DFT results

1. β-silicon nitride, substitutional Mg impurity at the Si site, charge 0, spin 1, about Cs symmetry, nucleus: Mg with 4 N at 1.91 to 2.02 Å, part of the defect, 1.98 Å from the atom with the most spin: HSE06 Voronoi atomic spin population ρ -0.002 electrons, s-orbital spin population in the atom's PAW sphere -0.003 electrons, p-orbital spin population in the atom's PAW sphere -0.003 electrons, d-orbital spin population in the atom's PAW sphere 0.001 electrons